We ran r²SCAN+rVV10 on GaInSe3 [Cm, #8] and found that its formation energy from the elements is -0.67 eV atom⁻¹.
When BiInAcSb [P2_1/m, #11] is calculated with DFT (r2SCAN), the magnetic moment is 0.00 μB/atom.
When Al2Ca3As4 [C2/c, #15] is calculated with AMSET without the carriers' screening of phonons (r²SCAN's bands fitted to HSE06's, with spin-orbit coupling), the Fröhlich scattering fraction for holes in the impurity-free crystal at 900 K is 98 %, the ratio of the maximum p-type power factor along the best axis to the worst-axis power factor at the same carrier concentration (AMSET, 900 K) is 2.8, the maximum p-type power factor along the best axis at 900 K from AMSET is 6.8 μW/(cm K²), the hole conductivity σp from AMSET (10¹⁹ holes/cm³, 900 K) is 23 S/cm and the AMSET carrier mobility at a p-type doping level of 10¹⁹ cm⁻³ and T = 900 K is 14 cm2/V·s.
When Fe2CoSe2S [Pmmn, #59] is calculated with DFT (r2SCAN), the G-modulus is 16 GPa and the E-modulus is 37 GPa.
When the GaZn2Y (111) surface [Cmcm, #63] is calculated with DFT (r2SCAN), the γ_surf is 1.24 J/m^2.
When Al5O10NH2 [P-1, #2] (element: N) is calculated with BSE on r²SCAN, the BSE depth of the lowest-energy N K-edge XAS peak below the CBM is 7.2 eV and the nitrogen K-edge XANES linear dichroic signal is 22.02 Mb.
When aluminum fluoride oxide [P-6m2, #187] (temperature: 300) is calculated with DFT (r2SCAN), the κL along c at 300 K (r2SCAN-BTE) is 74.79 W m-1 K-1.
When Ti3Be2C4 [R-3m] is calculated with DFT (r2SCAN), the calculated density is 4.29 g/cm³, the ΔE vs. competing phases is 6 meV/atom, the E_coh is 6.53 eV atom⁻¹ and the total density of states (TDOS) at EF is 0.12 per eV per atom.